Computed values

hexagonal carborundum (P6_3mc), Sn_Si at the C-core 90° Shockley partial in the basal plane, 4H polytype, Burgers vector 1/3⟨1-100⟩, line along ⟨11-20⟩, glide plane (0001), core structure: glide set, with the single-period reconstruction, one defect per 12.3 Å of line by r2SCAN meta-GGA → distance between tin and its closest atom in the bulk, charge 0 2.09 Å, Löwdin charge of Sn in the bulk, charge state 0 1.09 e, bulk defect relaxation volume (q = 0) 9.6 Å^3